Computed values

Crystal & Space group & System & Theory & Remark & Result \\
\hline
corundum (Al$_{2}$O$_{3}$) & - & Zn$_\text{Al}$-N$_\text{O}$ pair, ground-state structure at each charge state q & DD-r2SCAN & the pair may not be bound; not checked against measurements & lowest principal value of the force dipole tensor at defect charge q = -2, Fermi level at the top of the valence band (positive when it dilates the crystal) 4.5 eV; intermediate principal double-force moment of the defect (elastic dipole, positive = expansive), charge -2, Fermi level at the top of the valence band 23.4 eV; elastic dipole tensor, max. principal value (q = -2, E$_{F}$ at VBM, > 0 for expansion) 25.0 eV \\
4H-SiC & P6$_{3}$mc & N$_\text{i}$-Cl$_\text{C}$ pair, ground-state structure at each charge state q & HSE06 & not checked against measurements & lowest principal value of the force dipole tensor at defect charge q = -1, Fermi level at the top of the valence band (positive when it dilates the crystal) 11.1 eV; intermediate principal double-force moment of the defect (elastic dipole, positive = expansive), charge -1, Fermi level at the top of the valence band 14.0 eV; elastic dipole tensor, max. principal value (q = -1, E$_{F}$ at VBM, > 0 for expansion) 49.5 eV \\
CuAu-I ordered InGaAs2 & P-4m2 & S on As's site next to Zn on Ga's site, an ordered alloy, in its lowest form at each charge & r2SCAN & not checked against measurements & P$_{min}$ (q = 0), lowest principal value of the elastic dipole tensor P$_{ij}$ (P > 0 for expansion) -2.4 eV; intermediate principal elastic dipole component, charge 0 (sign convention: positive = expansive) -2.2 eV; elastic dipole tensor, max. principal value (q = 0, > 0 for expansion) -1.3 eV \\
monoclinic ZrO$_{2}$ & - & N$_\text{O}$-Ca$_\text{Zr}$ pair, ground-state structure at each charge state q & r2SCAN & the supercell may bias an open shell's anisotropy; not checked against measurements & lowest principal value of the force dipole tensor at defect charge q = +1, Fermi level at the top of the valence band (positive when it dilates the crystal) 9.3 eV; intermediate principal double-force moment of the defect (elastic dipole, positive = expansive), charge +1, Fermi level at the top of the valence band 12.0 eV; elastic dipole tensor, max. principal value (q = +1, E$_{F}$ at VBM, > 0 for expansion) 17.0 eV \\